Task: estimate the HSE06 ΔSCF result for a Hf atom (bonded to 7 O at 2.02 to 2.71 Å; bonded to the added O; 1.6 Å into the amorphous HfO2 from the interface) at interstitial O (charge 0; 1.8 Å into the amorphous HfO2 from the interface) in a stack of amorphous HfO2 on an amorphous SiO2 substrate (remark: atoms' shifts narrowly missed their lab check; one small model of the interface; includes a wider rearrangement of the stack; atoms move off their sites; the frozen core made Hf's shifts 21% too large in test molecules).
Answer: Hf 4f core-level shift (CLS) referenced to the same atom in the defect-free cell 0.21 eV